{"formula": "hexagonal NbSiC2", "sg": "No. 186", "xc": "PET-OMat-S (machine-learned potential)", "formation energy from the elements [eV per atom]": 0.14}
{"formula": "monoclinic SnPbCSi", "sg": "No. 6", "case": "2/2 superlattice", "xc": "r2SCAN+D3(BJ)", "density of electronic states g(E) within roughly 0.4 eV on either side of the Fermi level [states/eV per atom]": 0.159}
{"formula": "plumbous chloride", "case": "ultrathin sheet", "xc": "PBEsol", "electron affinity [eV]": 4.34}
{"formula": "hexagonal lithium monoboride", "sg": "No. 194", "xc": "PBEsol", "cell volume per atom [Å3/atom]": 10.7}
{"formula": "tetragonal MnNi3Al2Zn2", "sg": "No. 99", "case": "2/2 superlattice", "xc": "r²SCAN", "net magnetization [μB/atom]": 0.36}
{"formula": "monoclinic Ni2Pd2SiGe3", "sg": "No. 6", "case": "1/1 superlattice", "xc": "SCAN", "density of electronic states g(E) within roughly 0.4 eV on either side of the Fermi level [states/eV per atom]": 0.304}
{"formula": "zinc-blende GaP", "sg": "F-43m", "xc": "r²SCAN", "cell length a [Å]": 5.451, "mass density [g/cm³]": 4.129, "average nearest-neighbour interatomic distance [Å]": 2.361, "average bond length from P to its 4 closest atoms [Å]": 2.361, "experimental value": "a = 5.45 Å (cubic, 298 K), density = 4.138 g/cm³ (cubic, 300 K)"}
{"formula": "ZrAsBr", "case": "sheet", "xc": "PBE", "calculated bandgap energy [eV]": 1.66}